Simulation summary

When La on Ba's site in Ba2WO3F4 in Cc (site 4a at 0 0.12 0) is calculated with DD-RSH-CAM (remark: further charges may be stable), the ε(+1/0) − Ev is 5.88 eV and the Ec − ε(+1/0) is 1.52 eV.